Task: estimate the HSE06 result for post-aragonite SrCO3 (Pmmn).
Answer: theoretical minimum direct band gap 6.75 eV and theoretical E_gap with SO coupling 6.60 eV

Q: What does r2SCAN give for AgTa2O6 (C2/m)?
A: The theoretical minimum direct band gap is 0.73 eV and the theoretical E_gap with SO coupling is 0.48 eV.

Task: estimate the HSE06 result for C12H15Cl3NO5P (P21).
Answer: theoretical minimum direct band gap 5.23 eV and theoretical E_gap with SO coupling 5.20 eV

Task: estimate the HSE06 result for Ag2PdCl6 (Pnnm).
Answer: theoretical minimum direct band gap 1.43 eV and theoretical E_gap with SO coupling 1.38 eV